Formula; Symmetry; System; Method; Result
(10-10) MgSc2N surface; P63/mmc, hexagonal; 8.3 Å slab; HSE06; N(E) within ~0.2 eV of EF 0.662 states/eV per atom
(001) VNiGe surface; P21/m, monoclinic; 6.7 Å slab; PBEsol; surface energy σ 1.51 J/m²
Cd3Hg2S4Te; Imm2; -; Stillinger-Weber (force field); "modulus of rigidity (Hill average) 28.27 GPa; aggregate Young's modulus Y (VRH) 73.08 GPa; Poisson's ratio (Hill) 0.292; longitudinal wave speed cL in a polycrystal 3.934 km s⁻¹; transverse sound velocity vt of the polycrystalline aggregate 2.131 km s⁻¹; Debye temperature from elastic constants 237.4 K"
(110) PtNi2CuAl2 surface; P4mm, tetragonal; 8.2 Å slab; PBEsol; surface energy σ 1.72 J/m²
Sr5RhAg2; P-1, triclinic; gold-for-rhodium substitution, on 1 of 4 sublattice sites; r2SCAN+SOC; N(E) within ~0.4 eV of EF 0.608 states/eV per atom
Cu3NiAl6; Amm2, orthorhombic; -; r2SCAN; mean separation ⟨d⟩ between copper and its 8 closest neighbors 2.582 Å
Ti2RuFe2IrZn2; P-4m2, tetragonal; -; PBEsol; volume per atom 13.0 Å³ per atom
BaRh2F12; P-1, triclinic; -; LDA; largest atomic spin magnetic moment 1.054 Bohr magnetons